PBEsol ΔSCF on r2SCAN+rVV10 geometries run on hydroxylated cubic bixbyite In2O3(111) (3.4 bridging OH/nm²), surface In atom (bonded to 5 O, and to N of the adsorbate; 1.0 Å below the adsorbate-free surface's top heavy atom) beside the adsorbed product of the step O-H* + Hf(NEtMe)4 → O-Hf(NEtMe)3* + HNEtMe, adsorption density 0.56 nm⁻² (remark: its lab check passed, but had no case like this; the product may have lower forms) finished: core-level In 3d5/2 binding-energy shift (relative to the substrate's own line) = 0.02 eV
PBEsol ΔSCF on r2SCAN+rVV10 geometries run on bare a-InGaZnO4, surface In atom (bonded to 4 O, and to O of the adsorbate; 1.2 Å below the adsorbate-free surface's top heavy atom) beside reacted hexafluoroacetylacetone (enol) (split into C5HF6O2 (on In and Zn) and H (on O)), adsorption density 0.86 nm⁻² (remark: its lab check passed, but had no case like this; one small patch, and a learned potential made the glass; other products may be lower) finished: core-level In 3d5/2 binding-energy shift (relative to the substrate's own line) = 0.54 eV